Computed values

## ferroelectric orthorhombic HfO2, substitutional Zr impurity at the Hf site complexed with a substitutional Zr impurity at the Hf site, charge -1, spin 1/2, about C1 symmetry, nucleus: Hf with 7 O at 2.04 to 2.27 Å, 3.52 Å from the atom with the most spin
HSE06 results
remark: the electron may be partly the host's own
net spin on the atom (in its Voronoi cell): 0.002 electrons
net d spin on the atom (in its PAW sphere): 0.002 electrons